First-principles data

Br2 on clean Si(100)-p(2×2) with buckled dimers, coverage 0.85 per nm², reacted: split into 2 × Br (on Si), 1 Br-Br bond opened | r²SCAN+rVV10 (remark: this method missed its lab check) | reactive adsorption energy from the gas (negative if exothermic) -4.94 eV
BuPO3H2 adsorbed on dried amorphous SiO2, with strained, exposed Si and 1.4 free OH per nm², coverage 0.69 per nm², reacted: split into C4H10PO3 (on Si) and H (on O), 1 O-H bond opened | HSE06-D3//r²SCAN+rVV10 (remark: the same calculation in r2SCAN+rVV10 missed its lab check; one small patch, and a learned potential made the glass; the surface is metastable, as it has a lower form; other products may be lower) | reactive adsorption energy from the gas (negative if exothermic) -3.61 eV